Simulation summary

1. TiN (titanium mononitride), +1.2% biaxial strain in the (111) plane: DFT (r2SCAN) density of states within about 0.2 eV of the Fermi level 0.419 states/eV per atom, mean Fermi velocity 7.081 10⁵ m/s, Drude plasma energy (mean over directions) 7.726 eV, Drude plasma energy (in the basal plane) 7.671 eV, Drude plasma energy (along c) 7.835 eV, resistivity times mean free path, ρλ (mean over directions) 6.111 10⁻¹⁶ Ω m²; vs observed: unstrained TiN (Fm-3m): plasma energy = 7 eV
2. KTlGeCl₆ (F4̄3m): LDA+SOC Poisson's ratio (Hill average) 0.287, longitudinal speed of sound in a polycrystal 3.204 km/s, transverse speed of sound in a polycrystal 1.750 km/s, elastic Debye temperature 203.9 K
3. Na₃LuBrCl₅ (P1): HISS lowest optical phonon at the zone centre (negative if imaginary) 57.62 cm⁻¹
4. PtCdAgZn (P4mm): PET-MAD-S 1.6 (machine-learned potential) volume 16.8 Å³/atom